crystal; space group; system; theory; remark; result
Cd3Zn2Se4Te(010); Cm; 4.3 Å film; DFT (PBE); -; "average nearest-neighbor distance ⟨d_NN⟩ 2.512 Å; height difference between the highest and lowest nuclei in the film 3.261 Å; shortest nearest-neighbor distance 2.400 Å"
orthorhombic ZnSb; Pbca; (010) surface, 11.5 Å film; DFT (PBEsol); -; "average nearest-neighbor distance ⟨d_NN⟩ 2.599 Å; height difference between the highest and lowest nuclei in the film 9.652 Å; shortest nearest-neighbor distance 2.545 Å"
LiPd2Sb(110); Fm-3m; 9.0 Å film; DFT (PBE); -; "average nearest-neighbor distance ⟨d_NN⟩ 2.675 Å; height difference between the highest and lowest nuclei in the film 7.050 Å; shortest nearest-neighbor distance 2.604 Å"
titanium (Ti); -; (0001) thin film, about 14 Å thick, with Co for the outermost Ti; DFT (PBE); -; "average nearest-neighbor distance ⟨d_NN⟩ 2.554 Å; thickness between the outermost atoms 10.46 Å; substituent–host nearest-neighbor distance in the film 2.395 Å"
BaCo2As2(101); I4/mmm; 3.7 Å film; DFT (PBEsol); -; "average nearest-neighbor distance ⟨d_NN⟩ 2.465 Å; height difference between the highest and lowest nuclei in the film 2.665 Å; shortest nearest-neighbor distance 2.261 Å"
MgYRu; Cmcm; (010) surface, 4.5 Å film; DFT (PBEsol); -; "average nearest-neighbor distance ⟨d_NN⟩ 2.726 Å; height difference between the highest and lowest nuclei in the film 2.928 Å; shortest nearest-neighbor distance 2.471 Å"
Al5GaTe2Se4; -; two-dimensional (2D) nanosheet; DFT (PBEsol); -; "average nearest-neighbor distance ⟨d_NN⟩ 2.497 Å; thickness between the outermost atoms 5.108 Å; lattice constant a 3.847 Å; b lattice parameter 19.90 Å; mean nearest-neighbour (NN) distance of aluminum for a coordination number of 4 2.539 Å"
NiSi; Pmmn; (010) surface, 4.9 Å film; DFT (PBEsol); -; "average nearest-neighbor distance ⟨d_NN⟩ 2.303 Å; height difference between the highest and lowest nuclei in the film 3.191 Å; shortest nearest-neighbor distance 2.278 Å"
CoFe; -; (110) thin film, about 12 Å thick, with Mn for the outermost Fe; DFT (PBE); -; "average nearest-neighbor distance ⟨d_NN⟩ 2.420 Å; thickness between the outermost atoms 10.22 Å; substituent–host nearest-neighbor distance in the film 2.472 Å"
Cd2Hg2SeTe3(11-20); P3m1; 11.3 Å film; DFT (PBEsol); -; "average nearest-neighbor distance ⟨d_NN⟩ 2.721 Å; height difference between the highest and lowest nuclei in the film 9.677 Å; shortest nearest-neighbor distance 2.572 Å"
CeLaTe6; Amm2; two-dimensional (2D) nanosheet, 1 layer; PBE+D3(BJ); -; "average nearest-neighbor distance ⟨d_NN⟩ 3.160 Å; thickness between the outermost atoms 9.198 Å; lattice constant a 4.374 Å"
BaAg2S2(11-20); P-3m1; 8.8 Å film; DFT (PBE); -; "average nearest-neighbor distance ⟨d_NN⟩ 2.665 Å; height difference between the highest and lowest nuclei in the film 6.654 Å; shortest nearest-neighbor distance 2.506 Å"
MnC2O6; P2_1/c; two-dimensional (2D) nanosheet, 2 layers; PBE+D3(BJ); -; "average nearest-neighbor distance ⟨d_NN⟩ 1.360 Å; thickness between the outermost atoms 7.523 Å; mean interlayer spacing ⟨d⟩ 4.897 Å"
Al2Cu(010); Cmcm; 17.5 Å film; DFT (PBEsol); -; "average nearest-neighbor distance ⟨d_NN⟩ 2.637 Å; height difference between the highest and lowest nuclei in the film 15.98 Å; shortest nearest-neighbor distance 2.526 Å"
alpha-gallium(001); -; 6.7 Å film; DFT (PBEsol); -; "average nearest-neighbor distance ⟨d_NN⟩ 2.694 Å; height difference between the highest and lowest nuclei in the film 4.584 Å; shortest nearest-neighbor distance 2.663 Å"
HfW(100); Cmmm; 10.0 Å film; DFT (PBE); -; "average nearest-neighbor distance ⟨d_NN⟩ 2.770 Å; height difference between the highest and lowest nuclei in the film 8.352 Å; shortest nearest-neighbor distance 2.668 Å"
Ti2NbCN2(001); Immm; 13.7 Å film; DFT (PBEsol); -; "average nearest-neighbor distance ⟨d_NN⟩ 2.094 Å; height difference between the highest and lowest nuclei in the film 12.12 Å; shortest nearest-neighbor distance 2.015 Å"
Al5PAs3Sb(010); Imm2; 4.1 Å film; DFT (PBE); -; "average nearest-neighbor distance ⟨d_NN⟩ 2.414 Å; height difference between the highest and lowest nuclei in the film 3.518 Å; shortest nearest-neighbor distance 2.300 Å"
fluorite-type SrCl2; Fm-3m; (111) surface, 12.0 Å film; DFT (PBEsol); doubtful; "average nearest-neighbor distance ⟨d_NN⟩ 2.990 Å; shortest nearest-neighbor distance 2.975 Å"
MnCoSn2; Fm-3m; (110) surface, 8.9 Å film; DFT (PBEsol); not the ground state; "average nearest-neighbor distance ⟨d_NN⟩ 2.656 Å; height difference between the highest and lowest nuclei in the film 7.332 Å; shortest nearest-neighbor distance 2.515 Å"
NbW2; I4/mmm; (001) surface, 19.4 Å film; DFT (PBE); -; "average nearest-neighbor distance ⟨d_NN⟩ 2.736 Å; height difference between the highest and lowest nuclei in the film 17.43 Å; shortest nearest-neighbor distance 2.680 Å"
silver indium telluride chalcopyrite(110); -; 6.7 Å film; DFT (LDA); -; "average nearest-neighbor distance ⟨d_NN⟩ 2.704 Å; height difference between the highest and lowest nuclei in the film 5.184 Å; shortest nearest-neighbor distance 2.670 Å"
CdSnTe3(11-20); R3m; 4.4 Å film; DFT (PBE); -; "average nearest-neighbor distance ⟨d_NN⟩ 2.861 Å; height difference between the highest and lowest nuclei in the film 2.679 Å; shortest nearest-neighbor distance 2.791 Å"
Ga2AlSb3; Imm2; (100) surface, 6.5 Å film; DFT (PBEsol); -; "average nearest-neighbor distance ⟨d_NN⟩ 2.651 Å; height difference between the highest and lowest nuclei in the film 4.900 Å; shortest nearest-neighbor distance 2.640 Å"